PBEsol run on OH-terminated amorphous InGaZnO4 (6.9 OH nm⁻²), band of the Mo-O stretch of OH bonded to Mo (mixed with the bend of OH bonded to Ga; Mo-O stretch of O bonded to Ga and Mo; one mode per cell) at the reacting site after the step O-MoO2Cl* + H2O → O-MoO2(OH)* + HCl (earlier: MoO2Cl2 binds at O-H and loses Cl as HCl), 1.2 nm² cell (remark: one small patch, and a learned potential made the glass; the product may have lower forms) finished: bond length averaged over the stretching bonds = 1.814 angstrom
PBEsol run on amorphous SiO2 slab terminated with 2.1 O-Si(CH3)3 and 2.1 OH per nm² of surface, band of the antisymmetric Si-O stretch of OH bonded to Si (one mode per cell), 1.5 nm² cell (remark: one small patch, and a learned potential made the glass) finished: bond length averaged over the stretching bonds = 1.607 angstrom
rev-vdW-DF2 run on unpassivated Si(100) reconstructed into asymmetric dimers with p(2×2) periodicity, band of the C-C stretch of CH3 bonded to C (mixed with the N-C stretch of CH2 bonded to C and N; the 3rd highest in wavenumber of 3 such; 2 modes per cell) at the reacting site after the step Hf(NEtMe)4 → Hf(NEtMe)3* + NEtMe*, 1.2 nm² cell (remark: the product may have lower forms) finished: bond length averaged over the stretching bonds = 1.527 angstrom
r²SCAN+rVV10 run on NH2/NH-terminated β-Si3N4(0001) (6.0 NH2 nm⁻², 6.0 NH nm⁻²), band of the antisymmetric N-H stretch of NH2 bonded to Hf (the lower in wavenumber of 2 such; one mode per cell) at the reacting site after the step N-H* + N-Hf(NH2)3* → (N)2Hf(NH2)2* + NH3 (earlier: HfCl4 binds at N-H and loses Cl as HCl, then NH3 replaces the grafted group's Cl with NH2, releasing HCl (three times)), 1.5 nm² cell (remark: the product may have lower forms) finished: bond length averaged over the stretching bonds = 1.016 angstrom, Cartesian harmonic force constant k coupling the two atoms along their bond = 40.6 eV/Å²
PBEsol run on hydroxylated monoclinic HfO2(-111) with terminal and bridging OH densities of 2.3 and 2.3 nm⁻² respectively, band of the antisymmetric Si-Cl stretch of Cl bonded to Hf and Si (one mode per cell) at the reacting site after the step O-H* + Si(nPr)Cl3 → O-Si(nPr)Cl2* + HCl, 1.3 nm² cell (remark: the product may have lower forms) finished: bond length averaged over the stretching bonds = 2.250 angstrom
rev-vdW-DF2 run on bare Ir(111) surface, band of the antisymmetric N-C stretch of CH3 bonded to N (mixed with the rock of CH3 bonded to N; the 3rd highest in wavenumber of 3 such; 3 modes per cell) at the reacting site after the step Ti(NMe2)4 → Ti(NMe2)3* + NMe2*, 1.0 nm² cell (remark: the product may have lower forms) finished: bond length averaged over the stretching bonds = 1.471 angstrom
PBEsol run on bare Ru(0001) surface, band of the antisymmetric C-H stretch of CH3 bonded to Si (2 modes per cell) at the reacting site before the step SiMe3* → SiMe2* + Me* (earlier: SiMe3(NMe2) dissociates at its bond to NMe2), 1.0 nm² cell finished: bond length averaged over the stretching bonds = 1.103 angstrom